formula, case, theory, remark, "log10(k∞,max/s⁻¹) at 200 °C", "log10(k∞,max/s⁻¹) at 300 °C", "log10(k∞,max/s⁻¹) at 400 °C"
gas-phase reaction Cr(thd)3 → Cr(thd)2 + thd, "thd: 2,2,6,6-tetramethyl-3,5-heptanedionato", a collision-limit estimate on PBE0-D3(BJ), not checked against measurements, -15.0, -8.4, -3.8